Simulation summary

compound  space group  system  theory  result
BaSrScTaO6  F-43m  -  SevenNet-l3i5 (machine-learned potential)  ΔEf -3.18 eV atom⁻¹
Sc2AlN3  P-3m1  Zn substituting for Al, 1 in 4  GGA-PBEsol  calculated max. energy gap near EF 0.552 eV; calculated gap between the highest occupied and lowest unoccupied levels 0.000 eV